First-principles data

With DFT-LDA, we obtain for niobium on the titanium site in TiVFeCo (space group F-43m) (sublattice concentration 1/8) a density of states within about 0.4 eV of the Fermi level of 1.327 states/eV per atom, a spin polarisation near the Fermi level of 24.04 %, a net spin moment of the cell of 13.44 μB and a largest spin moment on one atom of 0.945 μB. With HSE06 hybrid DFT, we obtain for calcium on the lanthanum site in La4AgGa (space group P4/mcc) (sublattice concentration 1/16) a density of states within about 0.4 eV of the Fermi level of 0.999 states/eV per atom. Calculations on a neutral Au-on-Ge antisite in CaAu2GaGe (space group P4/nmm) (30-atom cell) with HSE06 hybrid DFT yield a density of states within about 0.4 eV of the Fermi level of 0.349 states/eV per atom. Calculations on a neutral Cu-on-Hf antisite in HfCu4Al (space group F-43m) (48-atom cell) with DFT-LDA yield a density of states within about 0.4 eV of the Fermi level of 0.367 states/eV per atom. With DFT (PBEsol), we obtain for germanium on the aluminum site in ScCu4Al (space group F-43m) (sublattice concentration 1/4) a density of states within about 0.4 eV of the Fermi level of 0.285 states/eV per atom. With optB86b-vdW, we obtain for Sc3Rh2In4 (space group P-6) a density of states within about 0.4 eV of the Fermi level of 0.568 states/eV per atom. Calculations on a neutral Ca interstitial in SrCa2Ag9 (space group C2/m) (36-atom cell) with r2SCAN meta-GGA yield a density of states within about 0.4 eV of the Fermi level of 0.431 states/eV per atom. Calculations on zinc on the nickel site in TiNiGe (space group P-62m) (Zn doping level: 11.1%) with DFT (PBEsol) (remark: doubtful: the average over energy may be far from the value at the Fermi level itself, and can even change the other way) yield a density of states within about 0.4 eV of the Fermi level of 0.684 states/eV per atom. Calculations on cadmium on the silicon site in CsCl-type ruthenium monosilicide (space group Pm-3m) (sublattice concentration 1/16) with DFT (PBEsol) yield a density of states within about 0.4 eV of the Fermi level of 0.186 states/eV per atom. Calculations on HfFePd6 (space group P63/mmc) with MS-B86bl yield a density of states within about 0.4 eV of the Fermi level of 0.562 states/eV per atom, a spin polarisation near the Fermi level of -21.04 % and a largest spin moment on one atom of 3.536 μB. With r2SCAN+rVV10, we obtain for a neutral vacant tellurium site (5-fold site) in Sc4SbTe4 (space group C2/m) (periodic cell with 27 atoms) a density of states within about 0.4 eV of the Fermi level of 0.451 states/eV per atom. Calculations on carbon on the phosphorus site in Nb5B2P (space group Fmmm) (sublattice concentration 1/4) with DFT (PBEsol) (remark: doubtful: the average over energy may be far from the value at the Fermi level itself, and can even change the other way) yield a density of states within about 0.4 eV of the Fermi level of 0.306 states/eV per atom. Calculations on a neutral scandium-on-tellurium antisite in Sc10Ge3Te3 (space group P-62m) (periodic cell with 32 atoms) with r2SCAN+D3(BJ)-ATM yield a density of states within about 0.4 eV of the Fermi level of 0.824 states/eV per atom. With SOGGA, we obtain for zirconium on the strontium site in SrZn5 (space group P6/mmm) (sublattice concentration 1/6) a density of states within about 0.4 eV of the Fermi level of 0.384 states/eV per atom. With rev-vdW-DF2, we obtain for NpOI (space group P4/nmm) (remark: doubtful) a density of states within about 0.4 eV of the Fermi level of 1.797 states/eV per atom and a spin polarisation near the Fermi level of 99.91 %. With DFT (PBEsol), we obtain for Nb substituting for Al in Pt3Al (space group I4/mcm) (25% Nb) a density of states within about 0.4 eV of the Fermi level of 0.475 states/eV per atom. With r2SCAN meta-GGA, we obtain for ZrTi7O4 (space group P3m1) a density of states within about 0.4 eV of the Fermi level of 0.369 states/eV per atom and an energy of mixing from Ti2O and Zr2O in the P-3m1 structure of 32.08 meV/atom. With HSE06 hybrid DFT, we obtain for palladium on the gold site in MgYAuCu (space group F-43m) (sublattice concentration 1/8) a density of states within about 0.4 eV of the Fermi level of 0.533 states/eV per atom. Calculations on Ca2Pt3Zn (space group R-3m) with SOGGA11 yield a density of states within about 0.4 eV of the Fermi level of 0.365 states/eV per atom. Calculations on Ba2Mg5Ag5 (space group Pmmm) with WC yield a density of states within about 0.4 eV of the Fermi level of 0.524 states/eV per atom. With HSEsol+SOC, we obtain for Pd2CuSn (space group Pmmm) a density of states within about 0.4 eV of the Fermi level of 0.356 states/eV per atom. With DFT (PBEsol), we obtain for BaAuZn2Ga (space group I4mm) a density of states within about 0.4 eV of the Fermi level of 0.492 states/eV per atom. Calculations on S substituting for C (next to 4 Nb and 2 V) in Nb4VC5 (space group C2/m) (1 in 15) with HISS yield a density of states within about 0.4 eV of the Fermi level of 0.262 states/eV per atom. With HISS, we obtain for a neutral niobium-on-antimony antisite in Nb5GaSb2 (space group C2/c) (periodic cell with 32 atoms) a density of states within about 0.4 eV of the Fermi level of 0.427 states/eV per atom. Calculations on a neutral vacant zinc site (site 2 of 6) in Mg3Zn8Ga (space group Cm) (periodic cell with 36 atoms) with DFT-LDA yield a density of states within about 0.4 eV of the Fermi level of 0.289 states/eV per atom. Calculations on a neutral Sb vacancy in Ni2SnSb (space group P-6m2) (32-atom cell) with r2SCAN meta-GGA yield a density of states within about 0.4 eV of the Fermi level of 0.506 states/eV per atom. With r2SCAN meta-GGA, we obtain for Zr4NiBi2 (space group I4/mcm) a density of states within about 0.4 eV of the Fermi level of 0.906 states/eV per atom. With HISS, we obtain for ZrTa5Al2C4 (space group P-3m1) a density of states within about 0.4 eV of the Fermi level of 0.190 states/eV per atom. Calculations on a neutral Si vacancy (10-fold site) in Y5Si3 (space group I4/mcm) (32-atom cell) with HSE06 hybrid DFT yield a density of states within about 0.4 eV of the Fermi level of 0.850 states/eV per atom. With optB86b-vdW, we obtain for Nb substituting for Ti in TiCo4Au (space group F-43m) (1 in 4) (remark: doubtful) a density of states within about 0.4 eV of the Fermi level of 1.324 states/eV per atom, a spin polarisation near the Fermi level of -59.48 %, a net spin moment of the cell of 17.89 μB and a largest spin moment on one atom of 1.339 μB. Calculations on Ta2CN (space group P-6m2) with DFT-LDA yield a density of states within about 0.4 eV of the Fermi level of 0.500 states/eV per atom. Calculations on a neutral nickel-on-tin antisite (next to 7 Ni) in Ni7Sn8 (space group P2/m) (periodic cell with 30 atoms) with HSE06 hybrid DFT yield a density of states within about 0.4 eV of the Fermi level of 0.359 states/eV per atom.